Simulation summary

* aminated monoclinic HfO2(001) with 3.8 bridging NH2 and 3.8 bridging OH per nm², band of the wag of NH2 bonded to two Hf (2 modes per cell) at the reacting site after the step N-H* + HfCl4 → N-HfCl3* + HCl, slab model with a cell area of 1.1 nm²: r2SCAN+rVV10 (remark: not checked against measurements; the product may have lower forms) out-of-plane IR intensity per cell 10 km/mol
* amorphous In-Ga-Zn oxide (In:Ga:Zn = 1:3:2), Zn atom (neighbours O at 1.93, 1.94 and 2.05 Å; H at 1.62 Å; nearest metal Ga at 3.11 Å; 1.62 Å from the defect) at an O vacancy holding one H (charge -1; as H on metal; the missing O was bonded to 2 Ga and 1 Zn; nearest metals Ga at 1.5 Å, Ga at 1.7 Å, Zn at 2.3 Å, Ga at 3.2 Å and Ga at 3.3 Å): LAK ΔSCF on r2SCAN geometries (remark: not checked against measurements; a learned potential made the glass; metals trap two of the electrons, and in HSE06 such forms are almost never as stable as charge +1; without the cell's charged background, about 0.2 eV higher per unit of positive charge) Zn 2p chemical shift in binding energy, referenced to the average of all Zn sites in the defect-free film -0.27 eV
* amorphous oxide with a metal composition of In:Ga:Zn = 2:1:3, O atom (of a hydroxyl; neighbours In at 2.20 Å (which has 5 O), Zn at 2.26 Å (5 O), In at 2.40 Å (6 O); H at 1.005 Å; 1.0 Å from the defect) at interstitial H (charge +1; as a hydroxyl; nearest metals In at 2.5 Å, In at 2.6 Å, Ga at 2.6 Å, Zn at 2.7 Å and In at 2.7 Å): LAK ΔSCF on r2SCAN geometries (remark: a learned potential made the glass; without the cell's charged background, about 0.2 eV higher per unit of positive charge) O 1s chemical shift in binding energy, referenced to the average of all O sites in the defect-free film 1.46 eV
* borosilicate glass with four B to 15 Si (modelled as Si30B8O72), one CO2 molecule, at one cell's bottleneck, in a ring of 7 Si, 3 B and 10 O atoms, centred 2.44 Å from the nearest atom of the undisturbed glass, closest contact C to O 2.69 Å, at the transition state: r2SCAN+rVV10 (remark: the glass is a bond-switching model) 7th highest guest harmonic frequency in the frozen-host approximation 120 1/cm, 8th highest guest harmonic frequency in the frozen-host approximation 110 1/cm
* gas-phase dissociative electron attachment e⁻ + PtCl2(cod) → PtCl2⁻ + cod, cod: 1,5-cyclooctadiene: B2GP-PLYP-D3(BJ)//ωB97X-D3(BJ) (remark: not checked against measurements) 0 K thermochemical limit for the reaction 0.20 eV
* beta-Ga2O3, Sb substitutional on Ga, charge +1, spin 1/2, on the Ga site with 6 O at a mean 2.00 Å, about Cs symmetry, nucleus: Ga with 4 O at 1.82 to 1.89 Å, 3.51 Å from the atom with the most spin, mean of 3 alike: HSE06 (remark: this charge is never the stable one) ⁶⁹Ga quadrupole coupling constant 21.0 MHz, asymmetry parameter η 0.29, spin density integrated over the atom's Voronoi cell 0.004 electrons, s-projected spin magnetization within the atom's PAW sphere 0.001 electrons, spin-up minus spin-down p occupation in the atom's PAW sphere 0.001 electrons
* zinc-blende GaSb (F-43m), vacancy of Ga next to interstitial H, charge -2, C3v symmetry, local vibrational mode: the 2nd highest of 2, a bend or wag of H across its bond to Sb, 2-fold degenerate: r2SCAN (remark: less sure, as it changed much with one k-point) Δω_harm (H→D at the defect) -103.7 1/cm, harmonic H/D frequency ratio with the defect's H replaced by D 1.365
* amorphous SiO2 film surface carrying 4.1 fluorine atoms per nm², etch step (*O)2SiF2 + Cl(g) → (*O)SiClF2 + *O• (Cl• breaking the Si-O back bond, from the Si side; once the site has reacted with 1 HF), starting geometry around one Si atom: Si-F bonds of 1.56 and 1.57 Å, Si-O bonds of 1.60 and 1.60 Å, in a cell of 1.45 nm²: r2SCAN+rVV10 (remark: this method missed its lab check on barriers; one patch of a glass that a learned potential made; one site of one small amorphous model; semilocal DFT tends to lower or remove radicals' barriers; the surface is metastable, as it has a lower form) energy barrier from the adsorbed state 1.28 eV, largest cumulative energy rise between any state and a later one on the reaction pathway 1.28 eV